Calculated properties

cubic TaRuRhGa (space group F-43m, no. 216) by HSE06 => volume per atom 14.6 Å³/atom
hexagonal WMo3S8 (space group P-6m2, no. 187) by PET-OMAD-S+D3(BJ) (machine-learned potential) => lowest Γ-point phonon frequency excluding acoustic modes (imaginary reported as negative) 25.26 1/cm